Simulation summary

Within GGA-PBEsol, a neutral Si vacancy (next to 2 Ge and 2 Si) in ordered Si0.5Ge0.5 (R3, no. 146) (Si-rich limit, 32-atom supercell) is found to have an E_form of 1.2 eV.